Calculated properties

Compound  Symmetry  Case  Functional  Remark  Result
SbAs3Se6  P21  -  r2SCAN+rVV10  -  decomposition energy (negative if stable) 20 meV/atom
Gd2Ir7  R-3m, rhombohedral  -  r²SCAN  -  volumetric mass density 17.45 g/cc; decomposition energy (negative if stable) 35 meV/atom; cohesion energy 6.95 eV/atom; density of states at the Fermi level 0.81 per eV per atom
Bi4O5Se  P2/c  -  r2SCAN+rVV10  -  volumetric mass density 9.41 g/cc; cohesion energy 3.91 eV/atom
La2Co3I  P-3m1, trigonal  double counting: fixed, kelvin: 600  PBEsol+DMFT at 600 K with a fixed double counting  -  magnetic-ion character at the poorer band edge in DMFT, set to 0 if gapless or if a wide band determines the gap 0.0 %
CmNi2GeP  I4mm, tetragonal  -  r²SCAN  -  average volume per atom 15.3 Å^3/atom
lead lutetium tantalate  Fm-3m, cubic  -  r²SCAN  -  high-frequency dielectric constant ε∞ (r2SCAN) 6.09
MnRhIr  Pnma, orthorhombic  -  r²SCAN  -  volumetric mass density 14.07 g/cc; decomposition energy (negative if stable) 29 meV/atom; cohesion energy 5.56 eV/atom; density of states at the Fermi level 0.81 per eV per atom
IrCl2F4  P-1, triclinic  -  HSE  -  average volume per atom 24.1 Å^3/atom
ScZr2Sb  P42/mmc  -  r²SCAN  -  formation energy from the elements -0.48 eV/atom
AsClF4  Cmcm, orthorhombic  -  r2SCAN+D4  -  formation energy from the elements -1.93 eV/atom
SbOCl9  R3, rhombohedral  -  r2SCAN+D4  -  formation energy from the elements -0.41 eV/atom
KTcCl4  Cm, monoclinic  -  r²SCAN  the magnetic order is undecided  net magnetic moment μ 0.00 Bohr magnetons per atom
Ta2NbB3S2  P3m1, trigonal  -  r2SCAN+rVV10  -  formation energy from the elements -0.94 eV/atom
BaNi2S2  I4/mmm, tetragonal  -  r²SCAN  the magnetic order is undecided  maximum on-site magnetic moment 0.92 μ_B; μ0M 0.26 T; magnitude of the spin polarisation of the Fermi-level density of states 100 %; lowest energy among non-FM spin configurations, referenced to FM 1 meV per magnetic atom
NaYIn2F6  Fm-3m  -  GGA-PBE  -  average volume per atom 18.1 Å^3/atom
CsAg3S2  R-3m, rhombohedral  -  r²SCAN  -  net magnetic moment μ 0.00 Bohr magnetons per atom
Cs2NaCu3F12  C2, monoclinic  -  r²SCAN  -  maximum on-site magnetic moment 1.17 μ_B; μ0M 0.00 T
FeSnF6  R-3, rhombohedral  -  GGA-PBE  -  maximum on-site magnetic moment 3.45 μ_B; μ0M 0.38 T; magnitude of the spin polarisation of the Fermi-level density of states 92 %; lowest energy among non-FM spin configurations, referenced to FM 6 meV per magnetic atom
YSc2Fe6  I41/amd  -  r²SCAN  -  maximum on-site magnetic moment 2.53 μ_B; μ0M 0.90 T; magnitude of the spin polarisation of the Fermi-level density of states 59 %; lowest energy among non-FM spin configurations, referenced to FM 53 meV per magnetic atom
AlTaO4  I41md  -  GGA-PBE  -  net magnetic moment μ 0.00 Bohr magnetons per atom
Li3Ti3O7  R3, rhombohedral  -  r²SCAN  -  formation energy from the elements -2.96 eV/atom
PtB  I4/mmm  -  GGA-PBE  -  formation energy from the elements -0.19 eV/atom
LuCrO4  I41/amd  -  r²SCAN  -  formation energy from the elements -2.79 eV/atom
RbNb2O4  Pmm2  -  r²SCAN  -  net magnetic moment μ 0.04 Bohr magnetons per atom
(001)-oriented YTeCl surface  Pmmn, orthorhombic  -  r2SCAN+rVV10  -  surface energy per unit area 0.09 J m-2
Na4HgO3  C2/m, monoclinic  -  r²SCAN  -  volumetric mass density 4.27 g/cc; decomposition energy (negative if stable) 173 meV/atom; density of states at the Fermi level 0.11 per eV per atom
Rb2PtS5  P21/m  -  r2SCAN+rVV10  -  formation energy from the elements -0.71 eV/atom
Ca6MoTeO12  R-3  -  r²SCAN  -  computed smallest direct band-gap energy Eg,dir 3.12 eV
Y2ScAs2  P4/mbm, tetragonal  -  r²SCAN  -  formation energy from the elements -1.37 eV/atom
LiBaSeF  P4/nmm  -  r2SCANh  -  formation energy from the elements -2.78 eV/atom
ScAl3C2O2  P3m1, trigonal  -  r²SCAN  -  average volume per atom 11.5 Å^3/atom
Ca2CoAlO5  Ima2, orthorhombic  -  r2SCAN+U  -  magnitude of the spin polarisation of the Fermi-level density of states 97 %